{"compound": "Li6NI3", "space_group": "I4/m, tetragonal", "method": "r2SCAN shifted to the HSE06 gap", "n(E ⊥ c) at 589 nm": 2.06, "c-axis refractive index at 589 nm": 2.07}